Computed values

r2SCAN gives ordered Sr0.5Ba0.5O2 in C2/m an electron effective mass of 0.59 electron masses.
r2SCAN gives Zr2Pt2GeC in R3m an electron effective mass of 0.12 electron masses.
r2SCAN predicts that KBa2SbO in P4/mmm has an electron effective mass of 0.18 electron masses.
PBEsol predicts that Ca3Ga2As4 in C2/c has an electron effective mass of 0.32 electron masses.
HLE17 predicts that SrPbAlTaO6 in F-43m (remark: doubtful) has an electron effective mass of 1.32 electron masses.
r2SCAN+D3(BJ) gives Al3BP3N in Pmm2 an electron effective mass of 0.64 electron masses.
PBEsol predicts that K2OsO2Br3Cl in Fmm2 (remark: doubtful) has an electron effective mass of 0.84 electron masses.
HSE06 gives AgCd2AlS4 in I-42m an electron effective mass of 0.21 electron masses.
rev-vdW-DF2 predicts that SrCu2SiS3Se in P1 has an electron effective mass of 0.43 electron masses.
rVV10 predicts that H5NBr2 in Imm2 has an electron effective mass of 0.36 electron masses.
HSE12 predicts that Cs5RbCl2Br4 in C2/m has an electron effective mass of 0.39 electron masses.
PBEsol gives RbAg2H2F in I4/mmm (remark: doubtful) an electron effective mass of 0.51 electron masses.
r2SCAN+SOC gives Rb4AuICl2 in P2/m (remark: doubtful) an electron effective mass of 0.80 electron masses.
HSE12s predicts that Cu2CdSiS4 in Pc has an electron effective mass of 0.24 electron masses.
MVS predicts that BaTeI in Immm (remark: doubtful) has an electron effective mass of 0.42 electron masses.
r2SCAN predicts that BaMgPO4F in C2/c has an electron effective mass of 0.46 electron masses.